Simulation summary

[r2SCAN with the gap of HSE06, with independent particles] Au₂BaO₄ (space group I4₁/a), gap: HSE06, wavelength: 532, pitch: 239, height: 266: film's refractive index n at 532 nm = 2.45, film's extinction coefficient k at 532 nm = 0.00
[r2SCAN with the gap of G0W0@r2SCAN, with independent particles] wolframite TaInO₄ (space group P2/c), gap: G0W0, wavelength: 532, pitch: 239, height: 266: film's refractive index n at 532 nm = 2.07, film's extinction coefficient k at 532 nm = 0.00